## gaseous HfCl3Br, name: bromotrichlorohafnium
ωB97X-D3(BJ) results
ZPE: 0.121 eV
minimum harmonic frequency ω_min: 83 1/cm
highest harmonic vibrational frequency: 405 1/cm

## zinc-blende indium(III) phosphide in F-43m, Sn-on-In substitution, charge +1, atom: In with 4 P at 2.55 to 2.60 Å, 4.2 Å from the defect
r2SCAN ΔSCF results
remark: such values missed their lab check, which had only other elements; one k-point can split like atoms by about 0.3 eV
In 3d core-level binding energy shift from the defect-free crystal: 0.28 eV
initial-state In 3d binding-energy shift with respect to the pristine crystal: 0.29 eV
ΔEB(In 3d) due to final-state effects (vs. the pristine host): -0.01 eV

## vacuum-separated HfO2 (001) slab containing 8 cation planes and constructed from the non-centrosymmetric orthorhombic structure (space group Pca2_1), polar c axis, bare surfaces, positive and negative faces defined by the polarization before relaxation
r2SCAN+rVV10 results
remark: not checked against measurements; the film left that phase as it relaxed, and what it became depends on the search
eff. coordination no., cation layer 7 from the positive-polarization side: 6.4
eff. coordination no., cation layer 8 from the positive-polarization side: 4.9

## dissociation of aqueous [AuCl(H2O)3]²⁺ into [AuCl(OH)(H2O)2]⁺ and H⁺
LC-ωPBE-D3(BJ)/SMD//B3LYP-D4 with no outer waters and a literature proton hydration energy results
remark: the same calculation in ωB97M-V/SMD missed its lab check; the method's mean absolute error on like measurements is 4.1 log units
pKa (25 °C): -13.3

## hexafluoroacetylacetone (enol) adsorbed on β-Si3N4(0001) with 6.0 F and 6.0 NH per nm², undissociated, 0.67 molecules/nm²
rev-vdW-DF2//r2SCAN+rVV10 results
remark: not checked against measurements
E_slab+ads − E_slab − E_ads,free: -0.48 eV

## copper (100) surface, bare before adsorption, with 11.8 × 10¹⁴ Cl atoms/cm² adsorbed, removal of one surface atom as Cu(g), 1.01 nm² surface cell
r2SCAN+rVV10 results
remark: not checked against measurements; a rebuilt layer, which a real surface needn't reach; an upper bound
energy of removal at the most favourable site found, using surface ligands where any are needed: 4.83 eV

## reaction Pt(MeCp)(CH3)3* → Pt(MeCp)(CH3)2* + CH3* on Si-terminated PtSi(011) (axes b < a < c) precovered with 3.8 N(CH3)2 per nm², surface cell area 1.58 nm²
harmonic transition-state theory on rev-vdW-DF2 results
remark: this method missed its lab check on clean surfaces' barriers; may be too fast, as any rise to the separated fragments isn't counted
log10 k_fwd (s⁻¹) at 200 °C: 6.0
log10 k_fwd (s⁻¹) at 300 °C: 7.1
log10 k_fwd (s⁻¹) at 400 °C: 7.9
log10 of the reactive uptake coefficient at 300 °C, excluding site blocking by the layer: -7.1

## cleavage of the Si–Cl bond in Si(SiH3)3–Cl (a cluster model of halogen-etched silicon) by NH3 in aqueous solution, extra explicit waters: 3, etchant: 1 M, mechanism: associative
PBE0-D3(BJ)/SMD//B3LYP-D4 results
remark: this method missed its lab check; rough, as its top isn't a saddle
overall free-energy barrier ΔG‡ (25 °C, largest climb from the reactants or any earlier minimum): 49.0 kJ/mol
common logarithm of the transition-state theory (TST) rate per bond per second in 1 molar etchant at 25 °C: 4.2

## otherwise uncovered Si(001)-2×1 surface, one Sn atom buried just below the reacting site, reaction H* + H* → H2(g) (recombinative desorption) at the two atoms of one dimer (Si-H and Si-H), 2.36 nm² surface cell
RPBE//r2SCAN+rVV10 results
remark: not checked against measurements
overall reaction energy, products separated: 1.65 eV
ΔE_rxn (adsorbed products, before desorption): 1.67 eV
desorption energy E_des (gaseous product): -0.02 eV

## breakup of surface-bound O2 into 2 adsorbed O on Mo3Si(110) terminated by Si
harmonic transition-state theory on optB88-vdW//rev-vdW-DF2 results
remark: the same calculation in rev-vdW-DF2 missed its lab check on barriers; it probably has a faster way to split
log10 k_fwd (s⁻¹) at 200 °C: 13.0
log10 k_fwd (s⁻¹) at 300 °C: 13.1
log10 k_fwd (s⁻¹) at 400 °C: 13.1
reactive sticking coefficient at 300 °C (log10): 0.0

## freestanding buckled arsenene monolayer with one adsorbed As atom
rev-vdW-DF2 results
remark: depends on the cell's size; such values missed their lab check
(1+/0) thermodynamic transition level above the valence band edge: -0.31 eV
(1+/0) thermodynamic transition level below the conduction band edge: 1.88 eV
vacuum-aligned ε(+1/0): -5.80 eV
(0/1−) thermodynamic transition level above the valence band edge: 1.18 eV
(0/1−) thermodynamic transition level below the conduction band edge: 0.39 eV
vacuum-aligned ε(0/-1): -4.31 eV

## P substituting for W at the coincidence interface of tetragonal WSi2(110) with Si-terminated 3C-SiC(111), one solute atom per 0.71 nm², matched at 4:9 surface cells, rotated by 0.2°, SiC strained by -1.7% and -2.5%
DFT (PBEsol) results
remark: the same calculation in r2SCAN missed its lab check; an idealized interface, with no sites tried inside the SiC; includes a transfer of charge that parted faces wouldn't have
ΔW_sep per solute atom (Rice-Wang), solute on the SiC fracture surface, negative for embrittlement: -3.48 eV